Computed values

LAK ΔSCF on r2SCAN geometries gives an O atom (neighbours Ga at 1.85 Å (which has 4 O), Ga at 2.04 Å (5 O), Ga at 2.19 Å (5 O), In at 2.19 Å (7 O)) in non-crystalline InGaZnO4 formed by cooling at 3 kelvin per picosecond (defect-free, quenched sample 7) (remark: not checked against measurements; a learned potential made the glass) an O 1s XPS binding energy shift vs. the mean over O atoms in the defect-free film of -0.22 eV.